Simulation summary

TASK on r2SCAN geometries run on Ge_N-doped cubic BN (F-43m) at 3.12% N-site occupancy (2.7×10^21 cm^-3), periodic array of neutral dopants, at the undoped r2SCAN lattice, site symmetry 3m, no spin-orbit coupling (remark: not checked against measurements; another form is close in energy, and other methods may prefer it) finished: computed mean energy of the lowest minority-spin Ge p level in the gap (above the valence band edge) = 2.15 eV, computed bottom of the lowest minority-spin Ge p level in the gap (above the valence band edge) = 1.89 eV, computed top of the lowest minority-spin Ge p level in the gap (above the valence band edge) = 2.41 eV, filling of the lowest minority-spin Ge p level in the gap = 100 %, share on Ge of the lowest minority-spin Ge p level in the gap = 35 %